Calculated properties

With binary-encounter-Bethe (BEB) theory on G0W0 levels//ωB97X-D3(BJ), we obtain for gaseous SiCl(NMe2)3 (name: chlorotris(dimethylamino)silane) (remark: not checked against measurements) an electron-impact ionization rate coefficient (Maxwellian electrons, kT = 2 eV) of 9.6e-16 m³/s, an electron-impact ionization rate coefficient (Maxwellian electrons, kT = 3 eV) of 7e-15 m³/s, an electron-impact ionization rate coefficient (Maxwellian electrons, kT = 5 eV) of 4.4e-14 m³/s and an electron-impact ionization rate coefficient (Maxwellian electrons, kT = 10 eV) of 2.2e-13 m³/s. With binary-encounter-Bethe (BEB) theory on G0W0 levels//ωB97X-D3(BJ), we obtain for gaseous SiH3O (name: siloxy radical) (remark: not checked against measurements) an electron-impact ionization rate coefficient (Maxwellian electrons, kT = 2 eV) of 5.8e-17 m³/s, an electron-impact ionization rate coefficient (Maxwellian electrons, kT = 3 eV) of 6.9e-16 m³/s, an electron-impact ionization rate coefficient (Maxwellian electrons, kT = 5 eV) of 5.8e-15 m³/s and an electron-impact ionization rate coefficient (Maxwellian electrons, kT = 10 eV) of 3.5e-14 m³/s. Calculations on gaseous TaH2Cl3 (name: trichlorodihydridotantalum) with binary-encounter-Bethe (BEB) theory on G0W0 levels//ωB97X-D3(BJ) (remark: not checked against measurements) yield an electron-impact ionization rate coefficient (Maxwellian electrons, kT = 2 eV) of 2.6e-16 m³/s, an electron-impact ionization rate coefficient (Maxwellian electrons, kT = 3 eV) of 2.7e-15 m³/s, an electron-impact ionization rate coefficient (Maxwellian electrons, kT = 5 eV) of 2e-14 m³/s and an electron-impact ionization rate coefficient (Maxwellian electrons, kT = 10 eV) of 1.1e-13 m³/s. Calculations on gaseous TiMeCl3 (name: trichloro(methyl)titanium) with binary-encounter-Bethe (BEB) theory on G0W0 levels//ωB97X-D3(BJ) (remark: not checked against measurements) yield an electron-impact ionization rate coefficient (Maxwellian electrons, kT = 2 eV) of 2.7e-16 m³/s, an electron-impact ionization rate coefficient (Maxwellian electrons, kT = 3 eV) of 2.8e-15 m³/s, an electron-impact ionization rate coefficient (Maxwellian electrons, kT = 5 eV) of 2.1e-14 m³/s and an electron-impact ionization rate coefficient (Maxwellian electrons, kT = 10 eV) of 1.2e-13 m³/s. Calculations on gaseous ZrH(vinyl)3 (name: hydridotrivinylzirconium) with binary-encounter-Bethe (BEB) theory on G0W0 levels//ωB97X-D3(BJ) (remark: not checked against measurements) yield an electron-impact ionization rate coefficient (Maxwellian electrons, kT = 2 eV) of 9.1e-16 m³/s, an electron-impact ionization rate coefficient (Maxwellian electrons, kT = 3 eV) of 6.5e-15 m³/s, an electron-impact ionization rate coefficient (Maxwellian electrons, kT = 5 eV) of 3.7e-14 m³/s and an electron-impact ionization rate coefficient (Maxwellian electrons, kT = 10 eV) of 1.7e-13 m³/s. Calculations on gaseous ReOCl2 (name: dichlorooxorhenium) with binary-encounter-Bethe (BEB) theory on G0W0 levels//ωB97X-D3(BJ) (remark: not checked against measurements) yield an electron-impact ionization rate coefficient (Maxwellian electrons, kT = 2 eV) of 3.7e-16 m³/s, an electron-impact ionization rate coefficient (Maxwellian electrons, kT = 3 eV) of 2.8e-15 m³/s, an electron-impact ionization rate coefficient (Maxwellian electrons, kT = 5 eV) of 1.8e-14 m³/s and an electron-impact ionization rate coefficient (Maxwellian electrons, kT = 10 eV) of 9.3e-14 m³/s. Calculations on gaseous TiF4(CO) (name: carbonyltetrafluorotitanium) with binary-encounter-Bethe (BEB) theory on G0W0 levels//ωB97X-D3(BJ) (remark: not checked against measurements) yield an electron-impact ionization rate coefficient (Maxwellian electrons, kT = 2 eV) of 2.4e-17 m³/s, an electron-impact ionization rate coefficient (Maxwellian electrons, kT = 3 eV) of 4.4e-16 m³/s, an electron-impact ionization rate coefficient (Maxwellian electrons, kT = 5 eV) of 5.3e-15 m³/s and an electron-impact ionization rate coefficient (Maxwellian electrons, kT = 10 eV) of 4.3e-14 m³/s. With binary-encounter-Bethe (BEB) theory on G0W0 levels//ωB97X-D3(BJ), we obtain for gaseous YCl2I (name: dichloroiodoyttrium) (remark: not checked against measurements) an electron-impact ionization rate coefficient (Maxwellian electrons, kT = 2 eV) of 5.9e-16 m³/s, an electron-impact ionization rate coefficient (Maxwellian electrons, kT = 3 eV) of 4.8e-15 m³/s, an electron-impact ionization rate coefficient (Maxwellian electrons, kT = 5 eV) of 2.9e-14 m³/s and an electron-impact ionization rate coefficient (Maxwellian electrons, kT = 10 eV) of 1.4e-13 m³/s. Calculations on gaseous IrMeF (name: fluoro(methyl)iridium) with binary-encounter-Bethe (BEB) theory on G0W0 levels//ωB97X-D3(BJ) (remark: not checked against measurements; a ground state's spin is unsure) yield an electron-impact ionization rate coefficient (Maxwellian electrons, kT = 2 eV) of 4.2e-16 m³/s, an electron-impact ionization rate coefficient (Maxwellian electrons, kT = 3 eV) of 3e-15 m³/s, an electron-impact ionization rate coefficient (Maxwellian electrons, kT = 5 eV) of 1.7e-14 m³/s and an electron-impact ionization rate coefficient (Maxwellian electrons, kT = 10 eV) of 8.1e-14 m³/s. Calculations on gaseous GaMe2(OPh) (name: dimethyl(phenoxo)gallium) with binary-encounter-Bethe (BEB) theory on G0W0 levels//ωB97X-D3(BJ) (remark: not checked against measurements) yield an electron-impact ionization rate coefficient (Maxwellian electrons, kT = 2 eV) of 8.9e-16 m³/s, an electron-impact ionization rate coefficient (Maxwellian electrons, kT = 3 eV) of 6.2e-15 m³/s, an electron-impact ionization rate coefficient (Maxwellian electrons, kT = 5 eV) of 3.6e-14 m³/s and an electron-impact ionization rate coefficient (Maxwellian electrons, kT = 10 eV) of 1.8e-13 m³/s. Calculations on gaseous Et2S (name: diethyl sulfide) with binary-encounter-Bethe (BEB) theory on G0W0 levels//ωB97X-D3(BJ) (remark: not checked against measurements) yield an electron-impact ionization rate coefficient (Maxwellian electrons, kT = 2 eV) of 5.3e-16 m³/s, an electron-impact ionization rate coefficient (Maxwellian electrons, kT = 3 eV) of 3.8e-15 m³/s, an electron-impact ionization rate coefficient (Maxwellian electrons, kT = 5 eV) of 2.3e-14 m³/s and an electron-impact ionization rate coefficient (Maxwellian electrons, kT = 10 eV) of 1.2e-13 m³/s. Calculations on gaseous TaH2F (name: fluorodihydridotantalum) with binary-encounter-Bethe (BEB) theory on Hartree-Fock orbitals with an ωB97M-V threshold (remark: not checked against measurements) yield an electron-impact ionization rate coefficient (Maxwellian electrons, kT = 2 eV) of 3.3e-16 m³/s and an electron-impact ionization rate coefficient (Maxwellian electrons, kT = 3 eV) of 2.2e-15 m³/s. With binary-encounter-Bethe (BEB) theory on G0W0 levels//ωB97X-D3(BJ), we obtain for gaseous Pt(CO)4 (name: tetracarbonylplatinum) (remark: not checked against measurements) an electron-impact ionization rate coefficient (Maxwellian electrons, kT = 2 eV) of 5.2e-16 m³/s, an electron-impact ionization rate coefficient (Maxwellian electrons, kT = 3 eV) of 3.6e-15 m³/s, an electron-impact ionization rate coefficient (Maxwellian electrons, kT = 5 eV) of 2.2e-14 m³/s and an electron-impact ionization rate coefficient (Maxwellian electrons, kT = 10 eV) of 1.1e-13 m³/s. With binary-encounter-Bethe (BEB) theory on Hartree-Fock orbitals with an ωB97M-V threshold, we obtain for gaseous Ti(CH2Ph)Cl3 (name: (benzyl)trichlorotitanium) (remark: not checked against measurements) an electron-impact ionization rate coefficient (Maxwellian electrons, kT = 2 eV) of 6.4e-16 m³/s, an electron-impact ionization rate coefficient (Maxwellian electrons, kT = 3 eV) of 5e-15 m³/s, an electron-impact ionization rate coefficient (Maxwellian electrons, kT = 5 eV) of 3.3e-14 m³/s and an electron-impact ionization rate coefficient (Maxwellian electrons, kT = 10 eV) of 1.8e-13 m³/s. With binary-encounter-Bethe (BEB) theory on G0W0 levels//ωB97X-D3(BJ), we obtain for gaseous SnH3(NH2) (name: amidotrihydridotin) (remark: not checked against measurements) an electron-impact ionization rate coefficient (Maxwellian electrons, kT = 2 eV) of 2.3e-16 m³/s, an electron-impact ionization rate coefficient (Maxwellian electrons, kT = 3 eV) of 2e-15 m³/s, an electron-impact ionization rate coefficient (Maxwellian electrons, kT = 5 eV) of 1.3e-14 m³/s and an electron-impact ionization rate coefficient (Maxwellian electrons, kT = 10 eV) of 6.3e-14 m³/s. With binary-encounter-Bethe (BEB) theory on G0W0 levels//ωB97X-D3(BJ), we obtain for gaseous ZrCpF (name: (cyclopentadienyl)fluorozirconium) (remark: not checked against measurements) an electron-impact ionization rate coefficient (Maxwellian electrons, kT = 2 eV) of 1.9e-15 m³/s, an electron-impact ionization rate coefficient (Maxwellian electrons, kT = 3 eV) of 8.8e-15 m³/s, an electron-impact ionization rate coefficient (Maxwellian electrons, kT = 5 eV) of 3.8e-14 m³/s and an electron-impact ionization rate coefficient (Maxwellian electrons, kT = 10 eV) of 1.5e-13 m³/s. With binary-encounter-Bethe (BEB) theory on G0W0 levels//ωB97X-D3(BJ), we obtain for gaseous W(NH2) (name: amidotungsten) (remark: not checked against measurements; a ground state's spin is unsure) an electron-impact ionization rate coefficient (Maxwellian electrons, kT = 2 eV) of 2.1e-15 m³/s, an electron-impact ionization rate coefficient (Maxwellian electrons, kT = 3 eV) of 9.3e-15 m³/s, an electron-impact ionization rate coefficient (Maxwellian electrons, kT = 5 eV) of 3.5e-14 m³/s and an electron-impact ionization rate coefficient (Maxwellian electrons, kT = 10 eV) of 1.2e-13 m³/s. Calculations on gaseous CH2=CHCN (name: acrylonitrile) with binary-encounter-Bethe (BEB) theory on G0W0 levels//ωB97X-D3(BJ) (remark: not checked against measurements) yield an electron-impact ionization rate coefficient (Maxwellian electrons, kT = 2 eV) of 9.9e-17 m³/s, an electron-impact ionization rate coefficient (Maxwellian electrons, kT = 3 eV) of 1e-15 m³/s, an electron-impact ionization rate coefficient (Maxwellian electrons, kT = 5 eV) of 8.1e-15 m³/s and an electron-impact ionization rate coefficient (Maxwellian electrons, kT = 10 eV) of 4.8e-14 m³/s. With binary-encounter-Bethe (BEB) theory on G0W0 levels//ωB97X-D3(BJ), we obtain for gaseous IrF(NH2) (name: amidofluoroiridium) (remark: not checked against measurements; a ground state's spin is unsure) an electron-impact ionization rate coefficient (Maxwellian electrons, kT = 2 eV) of 4.6e-16 m³/s, an electron-impact ionization rate coefficient (Maxwellian electrons, kT = 3 eV) of 3.1e-15 m³/s, an electron-impact ionization rate coefficient (Maxwellian electrons, kT = 5 eV) of 1.7e-14 m³/s and an electron-impact ionization rate coefficient (Maxwellian electrons, kT = 10 eV) of 8e-14 m³/s. Calculations on gaseous WF5(OEt) (name: ethoxopentafluorotungsten) with binary-encounter-Bethe (BEB) theory on G0W0 levels//ωB97X-D3(BJ) (remark: not checked against measurements) yield an electron-impact ionization rate coefficient (Maxwellian electrons, kT = 2 eV) of 7e-17 m³/s, an electron-impact ionization rate coefficient (Maxwellian electrons, kT = 3 eV) of 1e-15 m³/s, an electron-impact ionization rate coefficient (Maxwellian electrons, kT = 5 eV) of 1.1e-14 m³/s and an electron-impact ionization rate coefficient (Maxwellian electrons, kT = 10 eV) of 7.8e-14 m³/s. Calculations on gaseous SbOBr (name: bromooxoantimony) with binary-encounter-Bethe (BEB) theory on G0W0 levels//ωB97X-D3(BJ) (remark: not checked against measurements) yield an electron-impact ionization rate coefficient (Maxwellian electrons, kT = 2 eV) of 3.1e-16 m³/s, an electron-impact ionization rate coefficient (Maxwellian electrons, kT = 3 eV) of 2.6e-15 m³/s, an electron-impact ionization rate coefficient (Maxwellian electrons, kT = 5 eV) of 1.6e-14 m³/s and an electron-impact ionization rate coefficient (Maxwellian electrons, kT = 10 eV) of 7.9e-14 m³/s. Calculations on gaseous Ti(NHMe)4 (name: tetrakis(methylamido)titanium) with binary-encounter-Bethe (BEB) theory on G0W0 levels//ωB97X-D3(BJ) (remark: not checked against measurements) yield an electron-impact ionization rate coefficient (Maxwellian electrons, kT = 2 eV) of 1.3e-15 m³/s, an electron-impact ionization rate coefficient (Maxwellian electrons, kT = 3 eV) of 8.1e-15 m³/s, an electron-impact ionization rate coefficient (Maxwellian electrons, kT = 5 eV) of 4.5e-14 m³/s and an electron-impact ionization rate coefficient (Maxwellian electrons, kT = 10 eV) of 2.1e-13 m³/s. With binary-encounter-Bethe (BEB) theory on G0W0 levels//ωB97X-D3(BJ), we obtain for gaseous Ir(Me-amd)(CO) (name: carbonyl(N,N'-dimethylacetamidinato)iridium) (remark: not checked against measurements) an electron-impact ionization rate coefficient (Maxwellian electrons, kT = 2 eV) of 2e-15 m³/s, an electron-impact ionization rate coefficient (Maxwellian electrons, kT = 3 eV) of 1.1e-14 m³/s, an electron-impact ionization rate coefficient (Maxwellian electrons, kT = 5 eV) of 5e-14 m³/s and an electron-impact ionization rate coefficient (Maxwellian electrons, kT = 10 eV) of 2.1e-13 m³/s. Calculations on gaseous Ti(OtBu)4 (name: tetrakis(tert-butoxo)titanium) with binary-encounter-Bethe (BEB) theory on Hartree-Fock orbitals with an ωB97M-V threshold (remark: not checked against measurements) yield an electron-impact ionization rate coefficient (Maxwellian electrons, kT = 2 eV) of 5.7e-16 m³/s, an electron-impact ionization rate coefficient (Maxwellian electrons, kT = 3 eV) of 5.9e-15 m³/s, an electron-impact ionization rate coefficient (Maxwellian electrons, kT = 5 eV) of 4.8e-14 m³/s and an electron-impact ionization rate coefficient (Maxwellian electrons, kT = 10 eV) of 2.9e-13 m³/s. Calculations on gaseous ClF2 (name: chlorine difluoride) with binary-encounter-Bethe (BEB) theory on G0W0 levels//ωB97X-D3(BJ) (remark: not checked against measurements) yield an electron-impact ionization rate coefficient (Maxwellian electrons, kT = 2 eV) of 2.6e-17 m³/s, an electron-impact ionization rate coefficient (Maxwellian electrons, kT = 3 eV) of 3.7e-16 m³/s, an electron-impact ionization rate coefficient (Maxwellian electrons, kT = 5 eV) of 3.6e-15 m³/s and an electron-impact ionization rate coefficient (Maxwellian electrons, kT = 10 eV) of 2.6e-14 m³/s. With binary-encounter-Bethe (BEB) theory on G0W0 levels//ωB97X-D3(BJ), we obtain for gaseous Ta(OEt)3 (name: triethoxotantalum) (remark: not checked against measurements) an electron-impact ionization rate coefficient (Maxwellian electrons, kT = 2 eV) of 3.5e-15 m³/s, an electron-impact ionization rate coefficient (Maxwellian electrons, kT = 3 eV) of 1.4e-14 m³/s, an electron-impact ionization rate coefficient (Maxwellian electrons, kT = 5 eV) of 5.7e-14 m³/s and an electron-impact ionization rate coefficient (Maxwellian electrons, kT = 10 eV) of 2.3e-13 m³/s. With binary-encounter-Bethe (BEB) theory on G0W0 levels//ωB97X-D3(BJ), we obtain for gaseous GaMe2(dmp) (name: (3-dimethylaminopropyl)dimethylgallium) (remark: not checked against measurements) an electron-impact ionization rate coefficient (Maxwellian electrons, kT = 2 eV) of 7.8e-16 m³/s, an electron-impact ionization rate coefficient (Maxwellian electrons, kT = 3 eV) of 5.9e-15 m³/s, an electron-impact ionization rate coefficient (Maxwellian electrons, kT = 5 eV) of 3.7e-14 m³/s and an electron-impact ionization rate coefficient (Maxwellian electrons, kT = 10 eV) of 1.9e-13 m³/s. With binary-encounter-Bethe (BEB) theory on G0W0 levels//ωB97X-D3(BJ), we obtain for gaseous RhCp(CNMe) (name: (cyclopentadienyl)(methyl isocyanide)rhodium) (remark: not checked against measurements; a ground state's spin is unsure) an electron-impact ionization rate coefficient (Maxwellian electrons, kT = 2 eV) of 2.6e-15 m³/s, an electron-impact ionization rate coefficient (Maxwellian electrons, kT = 3 eV) of 1.3e-14 m³/s, an electron-impact ionization rate coefficient (Maxwellian electrons, kT = 5 eV) of 5.7e-14 m³/s and an electron-impact ionization rate coefficient (Maxwellian electrons, kT = 10 eV) of 2.3e-13 m³/s. With binary-encounter-Bethe (BEB) theory on G0W0 levels//ωB97X-D3(BJ), we obtain for gaseous NtBu (name: tert-butylnitrene) (remark: not checked against measurements) an electron-impact ionization rate coefficient (Maxwellian electrons, kT = 2 eV) of 1.7e-16 m³/s, an electron-impact ionization rate coefficient (Maxwellian electrons, kT = 3 eV) of 1.8e-15 m³/s, an electron-impact ionization rate coefficient (Maxwellian electrons, kT = 5 eV) of 1.4e-14 m³/s and an electron-impact ionization rate coefficient (Maxwellian electrons, kT = 10 eV) of 8.2e-14 m³/s. Calculations on gaseous Hf(iPr)(NMe2)3 (name: tris(dimethylamido)(isopropyl)hafnium) with binary-encounter-Bethe (BEB) theory on G0W0 levels//ωB97X-D3(BJ) (remark: not checked against measurements) yield an electron-impact ionization rate coefficient (Maxwellian electrons, kT = 2 eV) of 1.8e-15 m³/s, an electron-impact ionization rate coefficient (Maxwellian electrons, kT = 3 eV) of 1.1e-14 m³/s, an electron-impact ionization rate coefficient (Maxwellian electrons, kT = 5 eV) of 6.4e-14 m³/s and an electron-impact ionization rate coefficient (Maxwellian electrons, kT = 10 eV) of 3e-13 m³/s. With binary-encounter-Bethe (BEB) theory on G0W0 levels//ωB97X-D3(BJ), we obtain for gaseous HfEt(NMe2)2 (name: bis(dimethylamido)(ethyl)hafnium) (remark: not checked against measurements) an electron-impact ionization rate coefficient (Maxwellian electrons, kT = 2 eV) of 2.5e-15 m³/s, an electron-impact ionization rate coefficient (Maxwellian electrons, kT = 3 eV) of 1.2e-14 m³/s, an electron-impact ionization rate coefficient (Maxwellian electrons, kT = 5 eV) of 5.6e-14 m³/s and an electron-impact ionization rate coefficient (Maxwellian electrons, kT = 10 eV) of 2.4e-13 m³/s. Calculations on gaseous GeMe3(NHtBu) (name: (tert-butylamino)trimethylgermane) with binary-encounter-Bethe (BEB) theory on G0W0 levels//ωB97X-D3(BJ) (remark: not checked against measurements) yield an electron-impact ionization rate coefficient (Maxwellian electrons, kT = 2 eV) of 6.9e-16 m³/s, an electron-impact ionization rate coefficient (Maxwellian electrons, kT = 3 eV) of 5.6e-15 m³/s, an electron-impact ionization rate coefficient (Maxwellian electrons, kT = 5 eV) of 3.7e-14 m³/s and an electron-impact ionization rate coefficient (Maxwellian electrons, kT = 10 eV) of 2e-13 m³/s.